| formula | symmetry | system | functional | remark | result |
|---|---|---|---|---|---|
| the reaction CH3CH(CH2)NCHCNC(CH2)CH2* → CH3CH(CH2)NCHCNCCH2* + CH2* on Ni-terminated δ-Ni2Si(100) (axes b < a < c) | - | - | rev-vdW-DF2 | - | C–C distance at the transition state (breaking bond) 2.13 Å; magnitude of the imaginary vibrational wavenumber at the saddle point, slab kept rigid 228 cm⁻¹; net Bader charge of the adsorbate at the transition state -2.52 e; ΔE_ZPE‡ for the forward reaction -0.07 eV |
| δ-ZnCl₂(100) surface | - | reaction Zn* + 2 Cl* + 2 HNMe2(g) → Zn vacancy + Zn(NMe2)2(g) + 2 HCl(g) at a top Zn atom (originally bonded to 4 Cl), cell area 1.82 nm² | HSE06-D3(BJ)//r²SCAN+rVV10 | r2SCAN+rVV10 missed its lab check on which materials etch | overall reaction energy per removed atom 5.26 eV |
| (CH₃)₂NNH₂ on the (111) surface of rhodium | - | - | RPBE//rev-vdW-DF2 | the same calculation in rev-vdW-DF2 missed its lab check | surface binding energy of the adsorbate, Eb (negative if bound) -0.36 eV; formation energy referenced to gas-phase CH₄, NH₃ and H₂ 3.55 eV |
| amorphous SiO₂ with a free OH density of 1.4 nm⁻² | - | etch step (*O)3Si(OH) + HCl(g) → (*O)2SiCl(OH) + *OH (HCl breaking the Si-O back bond), Si site with initial Si-O bond lengths of 1.62, 1.64, 1.64 and 1.66 Å, cleavage of the 1.66 Å bond, 1.45 nm² surface cell | rev-vdW-DF2//r²SCAN+rVV10 | not checked against measurements; one patch of a glass that a learned potential made; one site of one small amorphous model; the surface is metastable, as it has a lower form | adsorption energy of the pre-reaction complex (negative if exothermic) -0.47 eV |
| the gas-phase dissociative electron attachment e⁻ + GeH3(NH2) → GeH3 + NH2⁻ | - | - | CCSD(T)//ωB97X-D3(BJ) | not checked against measurements | 0 K thermochemical limit for the reaction 2.84 eV |
| am-In₂O₃ | - | In atom (bonded to 6 O at 2.08 to 2.28 Å), pristine, quenched model 2 | DFT-r2SCAN | such values missed their lab check, which had only other elements; a learned potential made the glass | ¹¹⁵In nuclear quadrupole coupling constant (C_Q) 193 MHz; asymmetry parameter η of the electric field gradient tensor 0.42 |
| the aqueous half-reaction [Mn(NH3)6]³⁺ + e⁻ ⇌ [Mn(NH3)6]²⁺ | - | - | r²SCAN-D4/SMD//B3LYP-D4 with 12 explicit outer waters | the method's mean absolute error on like measurements is 0.30 V | standard electrode potential vs SHE 0.45 V |
| Hf₀.₅Zr₀.₅O₂ (Pca2₁) doped with C at 12.5% of the cation sublattice | - | cell and ions relaxed to zero stress, single Hf₁₄Zr₁₄C₄O₆₄ SQS cell | DFT-HSE06 | linear only in small fields | direction-averaged clamped-strain static permittivity 22.5; long-axis (a) static dielectric constant, strain-clamped 18.1; strain-clamped static dielectric constant εbb 21.1; static k value along the polar c axis at fixed strain 28.3 |
| a-Si₃N₄ with 4.3 NH₂/nm² and 4.3 NH/nm² | - | tetrakis(dimethylamido)hafnium adsorbed on a full inhibitor layer of butanoic acid (bound by nPrCOOH + NH2* → C4H7O2* + NH3; 4.3 per nm²), supercell area of 1.16 nm² | transition-state theory on optB88-vdW//r²SCAN+rVV10 | not checked against measurements; one patch of a glass that a learned potential made; the slab has a lower form; with estimated vibrations | log10(k_des/s⁻¹) for molecular desorption at 150 °C 8.2; log10(k_des/s⁻¹) for molecular desorption at 250 °C 10.3; log10(k_des/s⁻¹) for molecular desorption at 350 °C 11.7 |
| pseudomorphic Hf film on the bare TiN(100) surface | - | 3 monolayers | r²SCAN+rVV10 | - | work function, φ 4.30 eV; closest film–substrate contact to N, first film layer 2.20 Å; magnitude of the Hirshfeld spin moment per top-layer atom 0.40 μB; d-band center of the topmost atomic layer (EF = 0) 1.72 eV |
| TaSi2 | P6222 | Zn migration by the vacancy mechanism, on Si's site, paired with a vacancy of Si | DFT-r2SCAN | this method missed its lab check | activation energy for diffusion with a frozen-in vacancy concentration 0.88 eV |
| a Si dangling bond (backed by two Ge and one O) near the interface of HfO2/SiO2 on Si0.75Ge0.25(001) strained to Si | - | 0.4 Å into the Si0.75Ge0.25 from interface 4, the lower (001) face of Si0.75Ge0.25 against SiO2, total charge 0, reaction: Si-H → bare Si + H on a nearby anion | DFT-HSE06 | one path at one site in one model; this method missed its lab check | activation barrier in the forward direction 2.60 eV |